Crystal & Case & Method & Cl-Ti-O bond angle (min.) [°] & Widest Cl–Ti–O angle [°] & θ_O-Ti-O [°] \\
\hline
gaseous TiCl3(O2CH)⁻ & doublet, anion of: trichloro(formato)titanium & ωB97X-D3(BJ) & 90 & 151 & 60 \\